{"compound": "plasma-free ALD of Ru on Ru(101̄5) with cyclopentadienyl(ethyl)ruthenium dicarbonyl pulsed first, O₂ second and H₂ third", "system": "doses: 10 Pa for 2 s then 100 Pa for 10 s then 100 Pa for 10 s, with 5 s purges", "method": "a mean-field microkinetic model on r2SCAN+rVV10//rev-vdW-DF2 (worse than guessing on published processes)", "remark": "this model missed its lab check; every site acts as a step edge in the model; the precursor already loosens a ligand as it lands; the model has no sink for the precursor's carbon, so any that stays limits growth; self-limited growth", "net Ru growth per cycle (200 °C) [atoms/nm²]": 3.0, "net Ru growth per cycle (300 °C) [atoms/nm²]": 2.6, "net Ru growth per cycle (400 °C) [atoms/nm²]": 2.7}